{"formula": "monoclinic nickel iron vanadium oxide NiFeV4O12", "sg": "C2, monoclinic", "xc": "r2SCAN+U and HSE06", "elastic tensor component C11 [GPa]": 116, "elastic tensor component C12 [GPa]": 51.1, "elastic tensor component C13 [GPa]": 48.1, "elastic tensor component C22 [GPa]": 93.5, "elastic tensor component C23 [GPa]": 40.4, "elastic tensor component C33 [GPa]": 119}
{"formula": "rhombohedral CdGaSbS", "sg": "R3m, rhombohedral", "xc": "r2SCAN+rVV10 and r2SCAN", "elastic tensor component C11 [GPa]": 100, "elastic tensor component C12 [GPa]": 38.6, "elastic tensor component C13 [GPa]": 33.8, "elastic tensor component C33 [GPa]": 110, "elastic tensor component C44 [GPa]": 20.4, "elastic tensor component C14 [GPa]": -8.3}
{"formula": "monoclinic K2HAsO4·6H2O", "sg": "Cc, monoclinic", "xc": "r2SCAN", "elastic tensor component C11 [GPa]": 39.1, "elastic tensor component C12 [GPa]": 20.2, "elastic tensor component C13 [GPa]": 17.9, "elastic tensor component C22 [GPa]": 32.5, "elastic tensor component C23 [GPa]": 18.1, "elastic tensor component C33 [GPa]": 38.7}
{"formula": "rhombohedral magnesium indium selenide Mg3In2Se6", "sg": "R3, rhombohedral", "xc": "r2SCAN+rVV10 and r2SCAN", "elastic tensor component C11 [GPa]": 53.5, "elastic tensor component C12 [GPa]": 26.6, "elastic tensor component C13 [GPa]": 21.3, "elastic tensor component C33 [GPa]": 67.8, "elastic tensor component C44 [GPa]": 14.5, "elastic tensor component C14 [GPa]": -0.1}
{"formula": "monoclinic BaAgAuSnSe4", "sg": "C2, monoclinic", "xc": "r2SCAN+rVV10 and r2SCAN", "elastic tensor component C11 [GPa]": 67.5, "elastic tensor component C12 [GPa]": 24.0, "elastic tensor component C13 [GPa]": 28.1, "elastic tensor component C22 [GPa]": 43.3, "elastic tensor component C23 [GPa]": 23.5, "elastic tensor component C33 [GPa]": 59.5}
{"formula": "mozartite CaMnSiO4(OH)", "xc": "r2SCAN+U and HSE06", "elastic tensor component C11 [GPa]": 208, "elastic tensor component C12 [GPa]": 46.5, "elastic tensor component C13 [GPa]": 84.2, "elastic tensor component C22 [GPa]": 178, "elastic tensor component C23 [GPa]": 89.6, "elastic tensor component C33 [GPa]": 227}
{"formula": "monoclinic Cu2CdGeSe2S2", "sg": "C2, monoclinic", "xc": "r2SCAN", "elastic tensor component C11 [GPa]": 104, "elastic tensor component C12 [GPa]": 59.5, "elastic tensor component C13 [GPa]": 44.7, "elastic tensor component C22 [GPa]": 95.0, "elastic tensor component C23 [GPa]": 61.1, "elastic tensor component C33 [GPa]": 106}
{"formula": "MgGa2SnAs4", "sg": "I-42m", "xc": "r2SCAN+rVV10 and r2SCAN", "elastic tensor component C11 [GPa]": 91.2, "elastic tensor component C12 [GPa]": 49.4, "elastic tensor component C13 [GPa]": 49.1, "elastic tensor component C33 [GPa]": 98.2, "elastic tensor component C44 [GPa]": 42.6, "elastic tensor component C66 [GPa]": 44.2}